{"formula": "rhombohedral Ba₃Cr₂S₆", "sg": "R3̄c", "case": "La-for-Ba substitution (La_Ba), 1 in 12", "xc": "PBEsol", "remark": "not the ground state", "substitution energy [eV]": -0.2}
{"formula": "trigonal SnSb₄Te₇", "sg": "P3̄m1", "case": "Ge-for-Sb substitution (Ge_Sb) (site 1 of 2), 1 in 12", "xc": "PET-OMat-S (machine-learned potential)", "remark": "doubtful: it includes the strain energy of another functional's geometry", "substitution energy [eV]": 0.1}
{"formula": "rhombohedral CdAlAsSe", "sg": "R3m", "case": "Ga-for-Al substitution (Ga_Al), 1 in 7", "xc": "vdW-DF-cx", "remark": "doubtful: it includes the strain energy of another functional's geometry", "substitution energy [eV]": 0.4}
{"formula": "tetragonal aluminum (Al)", "sg": "I4/mmm", "case": "Au at a substitutional site (Au_Al), 1 in 36", "xc": "r2SCAN+SOC", "remark": "doubtful: it includes the strain energy of another functional's geometry", "substitution energy [eV]": -0.5}
{"formula": "orthorhombic Mg₁₄ZrAl", "sg": "Amm2", "case": "Pb-for-Mg substitution (Pb_Mg) (site 5 of 7), 1 in 28", "xc": "PBEsol", "substitution energy [eV]": -0.2}
{"formula": "monoclinic SnPtS₃Se", "sg": "Cm", "case": "P-for-Se substitution (P_Se) (next to 3 Sn), 1 in 6", "xc": "vdW-DF-cx", "remark": "doubtful: it includes the strain energy of another functional's geometry", "substitution energy [eV]": 1.7}
{"formula": "cubic HfNbCr₄", "sg": "F4̄3m", "case": "Mn-for-Cr substitution (Mn_Cr), 1 in 16", "xc": "r2SCAN+rVV10", "substitution energy [eV]": -0.1}
{"formula": "triclinic Ga₂PSb", "sg": "P1", "case": "In-for-Ga substitution (In_Ga) (site 4 of 6), 1 in 12", "xc": "PET-OMat-S+D3(BJ) (machine-learned potential)", "substitution energy [eV]": 0.4}
{"formula": "tetragonal MgLa₂Cu₄Si₃", "sg": "P4̄m2", "case": "Ca-for-Mg substitution (Ca_Mg), 1 in 4", "xc": "BEEF-vdW", "remark": "doubtful: it includes the strain energy of another functional's geometry", "substitution energy [eV]": 0.7}
{"formula": "cubic WAl₁₂", "sg": "Im3̄", "case": "Pb-for-W substitution (Pb_W), 1 in 4", "xc": "SevenNet-0 (machine-learned potential)", "substitution energy [eV]": 3.9}
{"formula": "rhombohedral CsTlBr₂", "sg": "R3̄m", "case": "Te-for-Br substitution (Te_Br), 1 in 14", "xc": "LDA", "remark": "doubtful: it includes the strain energy of another functional's geometry", "substitution energy [eV]": 3.0}
{"formula": "CuCNS", "sg": "P63mc", "case": "Fe substituting for Cu, 1 in 8", "xc": "MACE-MPA-0+D3(BJ) (machine-learned potential)", "substitution energy [eV]": 0.6}
{"formula": "rhombohedral YSc₄CuS₈", "sg": "R3m", "case": "Br-for-S substitution (Br_S) (next to 1 Cu and 3 Sc), 1 in 16", "xc": "MACE-MPA-0 (machine-learned potential)", "substitution energy [eV]": 0.0}
{"formula": "rhombohedral InAl₆Sb₇", "sg": "R3m", "case": "Ga-for-In substitution (Ga_In), 1 in 4", "xc": "PBEsol", "substitution energy [eV]": -0.2}
{"formula": "M-type lutetium tantalate", "case": "Hf-for-Lu substitution (Hf_Lu), 1 in 4", "xc": "LDA", "remark": "doubtful: it includes the strain energy of another functional's geometry", "substitution energy [eV]": 1.6}
{"formula": "SiC", "sg": "P3m1", "case": "Re substituting for Si (site 1 of 5), 1 in 20", "xc": "r2SCAN", "remark": "doubtful", "substitution energy [eV]": 5.0}
{"formula": "ScInGaN3", "sg": "C2/m", "case": "Al substituting for Ga (site 1 of 2), 1 in 4", "xc": "LDA", "remark": "doubtful: it includes the strain energy of another functional's geometry", "substitution energy [eV]": -2.1}
{"formula": "orthorhombic platinum silicide", "sg": "Pnma", "case": "Sn-for-Pt substitution (Sn_Pt), 1 in 16", "xc": "rMS-RPBEl", "remark": "doubtful: it includes the strain energy of another functional's geometry", "substitution energy [eV]": 4.3}
{"formula": "tetragonal Sc₂MoGa₅", "sg": "I4mm", "case": "Y-for-Sc substitution (Y_Sc), 1 in 8", "xc": "HSE06", "substitution energy [eV]": 0.2}
{"formula": "hexagonal YFeCo₃B", "sg": "P6/mmm", "case": "C-for-B substitution (C_B), 1 in 6", "xc": "HSE06", "remark": "doubtful: it includes the strain energy of another functional's geometry", "substitution energy [eV]": 0.9}
{"formula": "rhombohedral MgCd₅ZnTe₇", "sg": "R3m", "case": "Se-for-Te substitution (Se_Te) (site 5 of 7), 1 in 21", "xc": "r2SCAN", "substitution energy [eV]": -0.5}
{"formula": "1T-titanium(IV) sulfide", "case": "Ir-for-Ti substitution (Ir_Ti), 1 in 9", "xc": "rVV10", "substitution energy [eV]": 3.4}
{"formula": "cubic TiTa₆W", "sg": "Pm3̄", "case": "Mn-for-Ti substitution (Mn_Ti), 1 in 4", "xc": "r2SCAN", "substitution energy [eV]": -0.1}
{"formula": "cubic cadmium selenide (CdSe)", "sg": "Fm3̄m", "case": "As-for-Cd substitution (As_Cd), 1 in 16", "xc": "MACE-MPA-0 (machine-learned potential)", "substitution energy [eV]": 0.9}